DFT results

| formula | space group | system | method | remark | result |
|---|---|---|---|---|---|
| 4H-silicon carbide | - | Cl-for-C substitution complexed with a Sc-for-Si substitution, 4H polytype, charge -1, C1 symmetry, atom: the defect's Cl, with 3 Si and 1 Sc as neighbours | r2SCAN | - | single-atom (Einstein) wavenumber (stiffest axis, with all other atoms held) 362 cm-1; single-atom (Einstein) wavenumber (middle axis, with all other atoms held) 302 cm-1; single-atom (Einstein) wavenumber (softest axis, with all other atoms held) 245 cm-1 |
| wurtzite AlN | P63mc | Be on Al's site next to Sc on Al's site, charge +1, C1 symmetry, atom: the defect's Be, with 3 N as neighbours | r2SCAN | a nearby empty level may soften the modes too much | single-atom (Einstein) wavenumber (stiffest axis, with all other atoms held) 608 cm-1; single-atom (Einstein) wavenumber (middle axis, with all other atoms held) 579 cm-1; single-atom (Einstein) wavenumber (softest axis, with all other atoms held) 403 cm-1; single-atom (Einstein) wavenumber (stiffest axis, with all other atoms held, 72-site cell, one k-point) 622 cm-1 |